- L12 TiPt3 in Pm-3m, Bi substituting for Pt, 1 in 24: HSE06 substitution energy E_sub 4.25 eV
- Al2Ni3Sr in P6/mmm, substitutional zinc on the aluminum site, site fraction 1/12: PET-OMat-S (machine-learned potential) substitution energy E_sub 0.57 eV
- Pd5Ti3 in P4/mmm, substitutional sodium on the titanium site (next to 10 Pd and 4 Ti), site fraction 1/12: MACE-MPA-0 (machine-learned potential) substitution energy E_sub 2.36 eV
- cadmium silicon phosphide chalcopyrite, substitutional selenium on the cadmium site, site fraction 1/10: r²SCAN substitution energy E_sub 2.32 eV